* LiYTe2 in P4/mmm: vdW-DF-cx bulk modulus K 51 GPa
* trigonal HfNbRuN$_3$ in P312, no. 149: PET-OMat-S (machine-learned potential) bulk modulus K 265 GPa
* CsLiCdS2 in I-4m2: MACE-MPA-0+D3(BJ) (machine-learned potential) bulk modulus K 24 GPa
* cubic Y$_3$InN in Pm$\bar{3}$m, no. 221: r2SCAN bulk modulus K 92 GPa
* ScIn2AuO6 in P-1: PBEsol bulk modulus K 167 GPa
* Ag3Y6Al2In in Immm: PET-OMat-S (machine-learned potential) bulk modulus K 61 GPa
* tetragonal In$_2$SbP in P$\bar{4}$m2, no. 115: PET-MAD-S 1.6+D3(BJ) (machine-learned potential) bulk modulus K 54 GPa
* CaRhGe3 in I4mm: PET-OMAD-S (machine-learned potential) bulk modulus K 89 GPa
* rhombohedral Sc$_2$InAl$_2$N$_5$ in R3m, no. 160: PET-OMAD-S (machine-learned potential) bulk modulus K 216 GPa
* rhombohedral Ta$_2$V$_3$Co in R$\bar{3}$m, no. 166: HSE06 bulk modulus K 236 GPa
* orthorhombic LiSb$_3$O$_4$I$_2$ in Amm2, no. 38: PBEsol bulk modulus K 46 GPa
* Ba2GaVO6 in Fm-3m: r2SCAN bulk modulus K 172 GPa
* orthorhombic Sc$_2$S$_2$Se in Immm, no. 71: PET-OMAD-S (machine-learned potential) bulk modulus K 54 GPa
* cubic BaGeF$_6$ (barium hexafluorogermanate) in Fm$\bar{3}$m, no. 225: PET-MAD-S 1.6 (machine-learned potential) bulk modulus K 49 GPa
* MoRu3Ge2 in P4/mmm: SG4 bulk modulus K 269 GPa
* orthorhombic MgAlInSe$_4$ in Imma, no. 74: PET-OMAD-S (machine-learned potential) bulk modulus K 60 GPa
* orthorhombic InAlPSb in Pmc2$_1$, no. 26: PET-MAD-S 1.6 (machine-learned potential) bulk modulus K 57 GPa
* rhombohedral Ga$_5$N$_3$P$_2$ in R3m, no. 160: PET-MAD-S 1.6 (machine-learned potential) bulk modulus K 127 GPa
* orthorhombic Ta$_2$IrCo$_5$ in Amm2, no. 38: PET-OMat-S (machine-learned potential) bulk modulus K 240 GPa
* rhombohedral CaHgSe$_2$ in R$\bar{3}$m, no. 166: AM05 (remark: doubtful: the cell is unstable against strain in DFT) bulk modulus K 61 GPa
* monoclinic Al$_4$GaNPAs$_3$ in Cm, no. 8: PET-OMat-S (machine-learned potential) bulk modulus K 77 GPa
* trigonal CaScAu$_2$Ga$_2$ in P$\bar{3}$m1, no. 164: PET-OMAD-S (machine-learned potential) bulk modulus K 73 GPa
* Ca4Pd4ZnHg in C2/m: PBEsol bulk modulus K 71 GPa
* monoclinic Ga$_4$Te$_5$S in Cm, no. 8: PBEsol bulk modulus K 20 GPa